adsorbate-free Rh(111), surface Rh atom (bonded to H and 9 Rh; level with the adsorbate-free surface's top heavy atom) beside the adsorbed product of the step Pt(MeCp)Me3 → Pt(MeCp)Me2* + Me*, surface coverage 1.01 nm⁻²; r2SCAN on r2SCAN+rVV10 geometries (remark: the product may have lower forms); Bader charge of Rh (ground state) 0.00 e; Bader charge of Rh (with the core hole, counting its charge) -0.11 e